* interstitial Mo impurity in hydrogenated silicon carbonitride dielectric (amorphous SiCN:H, [H] = 21 at.%), for q = +2, averaged over cells with only the lowest-energy site of each counted: r2SCAN (remark: this method missed its lab check; the glass is a bond-switching model; the guest binds to a flaw of the glass in some cells) distance from Mo to its nearest atom 1.85 Å
* an extra Mo atom in amorphous sp²-bonded BN, charge +1, mean over cells' lowest sites: r2SCAN (remark: this method missed its lab check; the glass is a bond-switching model) distance from Mo to its nearest atom 2.09 Å
* added Mo atom in a-Na2Si2O5, for q = +3, averaged over cells with only the lowest-energy site of each counted: r2SCAN (remark: this method missed its lab check; a learned potential made the glass) distance from Mo to its nearest atom 2.05 Å
* SiC (#186), molybdenum replacing silicon at the carbon-core 30° Shockley partial basal dislocation, 4H polytype, Burgers vector 1/3⟨1-100⟩, line along ⟨11-20⟩, glide plane (0001), core structure: glide set, with its core atoms paired along the line, one defect per 12.3 Å of line: r2SCAN distance from Mo to its nearest atom (at the core, charge 0) 1.82 Å, Löwdin charge of Mo (at the core, charge 0) 1.10 e, distance of its best site from the core's centre (charge 0) 1.3 Å, excess Voronoi volume of its best site in the clean core (charge 0) 1.2 %
* added Mo atom in a-SrTiO3, for q = +5, averaged over cells with only the lowest-energy site of each counted: r2SCAN (remark: this method missed its lab check; a learned potential made the glass) distance from Mo to its nearest atom 1.76 Å